Simulation summary

Within HSE06 on r²SCAN geometries, an O atom (bonded to 2 In and 1 Ga; 3.15 Å from the defect) at an O vacancy (charge 0; the missing O was bonded to 2 In and 1 Ga; nearest metals In at 1.4 Å, Ga at 1.7 Å, In at 2.2 Å, Ga at 3.7 Å and Ga at 3.7 Å) in amorphous InGaZnO4 (remark: such values missed their lab check; a learned potential made the glass) is found to have an oxygen-17 quadrupolar coupling C_Q of 2.65 MHz.